First-principles data

Formula & Symmetry & System & Functional & Net magnetic moment [μB/atom] \\
\hline
LaCrO₄ & I4₁/a & spins alternating (001) planes & TASK & 0.00 \\